First-principles data

FeCr2Se4 in C2/m | HSE (remark: doubtful: the run may have ended in a false, metastable or unconverged electronic or spin state) | magnetic moment 0.86 μB/atom